rhombohedral As2Ga3In2P3 in R3m was studied in r2SCAN+D3(BJ)-ATM+SOC, where its formation energy equals -0.40 eV per atom.

monoclinic Al3CdInO8Zn in Cm was studied in r2SCAN (remark: doubtful), where its hole mass (harmonic mean over directions) equals 1.568 m_e.

Within vdW-DF3-opt1, orthorhombic Ca2SSe2Sr in Immm (-3.6% (001) biaxial strain) is found to have an energy relative to the unstrained cell of 24.96 meV/atom and a mean in-plane stress, positive in tension of -4.516 GPa.

Within MACE-MPA-0 (machine-learned potential), tetragonal Mo2TaW3 in P4/mmm is found to have a volume of 16.2 Å³ per atom.

tetragonal AuIn2Pd in P4/mmm (external pressure of 5 GPa) was studied in PBEsol, where its density of states within about 0.2 eV of the Fermi level equals 0.246 states/eV per atom and its mean Fermi velocity equals 11.19 10⁵ m/s.

Within r2SCAN+D3(BJ), PtNO2F6 in Cmmm (at 2 GPa) is found to have a net magnetic moment of 0.10 μB per atom.

tetragonal CuRh5 in P4/mmm was studied in r2SCAN, where its volume equals 13.4 Å³ per atom.

Within HSE06+D3(BJ), rhombohedral Nb3S8Ti in R3m is found to have a net magnetic moment of 0.25 μB per atom.

Within r2SCAN, SrTe in P63/mmc (at 3 GPa) is found to have a volume of 35.4 Å³ per atom.

tetragonal AtLa3O4 in P4/mmm was studied in r2SCAN, where its mean electron effective mass equals 1.42 electron masses.

Within HISS, tetragonal Al2Ta in P4/nmm is found to have a density of states within about 0.2 eV of the Fermi level of 0.634 states/eV per atom.

Within HSE06, tetragonal Ge2Si in I41/amd (+2% (110) biaxial strain) is found to have a calculated smallest direct gap of 1.045 eV.